[r2SCAN+rVV10] Na2InCl5 (Cmcm): heat of formation = -1.75 eV atom⁻¹